DFT results

We ran r²SCAN on a Zn atom (bonded to 4 O; 2.54 Å from the defect) at interstitial H (charge +1; as a hydroxyl; nearest metals Zn at 2.5 Å, In at 2.6 Å, Ga at 2.9 Å, Zn at 2.9 Å and Zn at 3.1 Å) in amorphous InGaZnO₄ quenched at 3 K/ps (remark: such values missed their lab check; a learned potential made the glass; includes a lasting rearrangement of the glass) and found that its ⁶⁷Zn C_Q is 27.0 MHz and its ηQ is 0.73. When the reaction Al* + 3 F* + 2 CH3OH(g) → Al vacancy + AlF(OCH3)2(g) + 2 HF(g) at a top Al atom (originally bonded to 3 O and 3 F) on fluorinated α-Al₂O₃ (0001) surface with an F coverage of 15.3 nm⁻² (1.37 nm² slab cell) is calculated with HSE06-D3(BJ)//r2SCAN+rVV10 (remark: r2SCAN+rVV10 missed its lab check on which materials etch), the ΔE_overall per atom removed is 5.55 eV.